First-principles data

| formula | symmetry | system | expt. | theory | result |
|---|---|---|---|---|---|
| Ga2NSb | P-4m2, #115 | - | - | PET-OMat-S (machine-learned potential) | atomic volume 19.2 Å³ per atom |
| FeSi-type ruthenium monosilicide | P2_13, #198 | - | density = 8.25 g/cm³ (FeSi type), a = 4.703 Å (FeSi type) | PBE | density 8.088 g cm⁻³; nearest-neighbor distance averaged over all atoms 2.393 Å; unit-cell parameter a 4.734 Å; average Ru-site bond length (7 nearest neighbors) 2.544 Å |
| CaCuAlSb2 | P3m1, #156 | (0001) in-plane biaxial strain of -0.75% | - | SevenNet-0 (machine-learned potential) | atomic volume 26.2 Å³ per atom |
| GeSi5 | P2/m, #10 | P = 2 GPa | - | PBEsol | first-shell Ge bond distance (max.) 2.424 Å; relative volume variation -2.103 % |
| CoBrCl | - | atomically thin sheet, biaxial strain ε∥ = +1% | - | PBEsol | frequency of the lowest Γ-point optical mode (negative values denote imaginary frequencies) -44.84 cm^-1 |
| PbZn5S6 | P3m1, #156 | - | - | LDA (VWN) | electron effective mass m* 0.92 m_0 |
| LaScAl2O6 | P4/mmm, #123 | - | - | MACE-MPA-0+D3(BJ) (machine-learned potential) | compression modulus 207 GPa |
| LaYCuS4 | I4mm, #107 | P = 5 GPa | - | PET-MAD-S 1.6 (machine-learned potential) | atomic volume 19.3 Å³ per atom |